DFT results

crystal; system; theory; remark; co-adsorption energy of both molecules before reaction (negative if bound) [eV]; reaction energy (from the separated reactants to the separated products) [eV]; reaction energy (from the separated reactants to the adsorbed products, before desorption) [eV]
α-quartz SiO₂(0001) surface with 9.7 geminal OH groups per nm²; etch step (*O)2Si(OH)2 + H2O(g) + H2O(g) → (*O)Si(OH)3 + *OH + H2O(g) (H2O breaking the Si-O back bond, with a second H2O as the proton's relay), 1.44 nm² surface cell; HSE06-D3(BJ)//r²SCAN+rVV10 with a CCSD(T) cluster correction; not checked against measurements; -1.03; 0.96; 0.40